First-principles data

Ir2Al9 in P21/c / DFT-r2SCAN / lightness in the CIE L*a*b* color space 79 / CIELAB red-green coordinate a* 1 / CIELAB b* -3 / chroma (C*ab) 3
orthorhombic BaBi2CaHg in Cmc21 / r2SCAN+rVV10 / lightness in the CIE L*a*b* color space 76 / CIELAB red-green coordinate a* 0.00 / CIELAB b* 3 / chroma (C*ab) 3
tetragonal Al3Ca2GaPt4 in P-4m2 / DFT-r2SCAN / lightness in the CIE L*a*b* color space 84 / CIELAB red-green coordinate a* 0.00 / CIELAB b* 8 / chroma (C*ab) 8
rhombohedral In17Sr2 in R-3m / DFT-r2SCAN / lightness in the CIE L*a*b* color space 92 / CIELAB red-green coordinate a* 0.00 / CIELAB b* 2 / chroma (C*ab) 2
tetragonal Ca2Ge3Pd4Si in P-4m2 / DFT-r2SCAN / lightness in the CIE L*a*b* color space 86 / CIELAB red-green coordinate a* -2 / CIELAB b* 15 / chroma (C*ab) 15
orthorhombic MgY6Zn2 in Immm / DFT-r2SCAN / lightness in the CIE L*a*b* color space 77 / CIELAB red-green coordinate a* 6 / CIELAB b* 1 / chroma (C*ab) 6
tetragonal InLa2Ni4Sn3 in P-4m2 / DFT-r2SCAN / lightness in the CIE L*a*b* color space 72 / CIELAB red-green coordinate a* 3 / CIELAB b* 5 / chroma (C*ab) 5
tetragonal CrFeRh in I4mm / DFT-r2SCAN / lightness in the CIE L*a*b* color space 83 / CIELAB red-green coordinate a* 3 / CIELAB b* 3 / chroma (C*ab) 4
Ag4Te3 in Fd-3m / r2SCAN+rVV10 / lightness in the CIE L*a*b* color space 41 / CIELAB red-green coordinate a* 19 / CIELAB b* -27 / chroma (C*ab) 33
hexagonal Al3Hf2Pd in P63/mmc / DFT-r2SCAN / lightness in the CIE L*a*b* color space 77 / CIELAB red-green coordinate a* -2 / CIELAB b* 5 / chroma (C*ab) 5
tetragonal CuMnPd2 in I4/mmm / DFT-r2SCAN / lightness in the CIE L*a*b* color space 83 / CIELAB red-green coordinate a* 1 / CIELAB b* -2 / chroma (C*ab) 2
YScIr2Ge4 in Immm / DFT-r2SCAN / lightness in the CIE L*a*b* color space 73 / CIELAB red-green coordinate a* -1 / CIELAB b* -1 / chroma (C*ab) 1
tetragonal CoGa2MnPt2Ti2 in P-4m2 / DFT-r2SCAN / lightness in the CIE L*a*b* color space 76 / CIELAB red-green coordinate a* -3 / CIELAB b* 0.00 / chroma (C*ab) 3
orthorhombic Au2Ba3Pd3 in Cmcm / DFT-r2SCAN / lightness in the CIE L*a*b* color space 70 / CIELAB red-green coordinate a* -1 / CIELAB b* 1 / chroma (C*ab) 2
orthorhombic CaNi2ScSi4 in Amm2 / DFT-r2SCAN / lightness in the CIE L*a*b* color space 74 / CIELAB red-green coordinate a* -1 / CIELAB b* -1 / chroma (C*ab) 1
tetragonal InPd2Tb2 in P4/mbm / DFT-r2SCAN / lightness in the CIE L*a*b* color space 75 / CIELAB red-green coordinate a* 2 / CIELAB b* 0.00 / chroma (C*ab) 2